First-principles data

- NbWS2Se2 in P-6m2, no. 187: GFN1-xTB (tight binding) density of states N(E) averaged over approximately EF ± 0.4 eV 0.584 states/eV per atom, isotropic shear modulus μ (Hill approximation) 5.85 GPa, Young's modulus (Voigt–Reuss–Hill average) 16.89 GPa, elastic stiffness c11 69.63 GPa, elastic stiffness c12 68.92 GPa, elastic stiffness c13 21.62 GPa
- Pt2Pb7Sn in Cm, no. 8, antimony incorporated on the lead sublattice (Sb_Pb) (site 5 of 5), 14.3% Sb: DFT-PBE density of states N(E) averaged over approximately EF ± 0.4 eV 0.497 states/eV per atom
- Ag3Cu3Sn2 in Pmm2, no. 25, cadmium incorporated on the silver sublattice (Cd_Ag) (site 2 of 2), under -0.75% of biaxial strain in the (100) plane (on the ordered crystal's own axes), 1 in 12: DFT-PBE density of states N(E) averaged over approximately EF ± 0.4 eV 0.255 states/eV per atom
- ordered Hf0.5Zr0.5N in P4/mmm, no. 123, titanium incorporated on the hafnium sublattice (Ti_Hf), 1 in 8: DFT-PBEsol density of states N(E) averaged over approximately EF ± 0.4 eV 0.306 states/eV per atom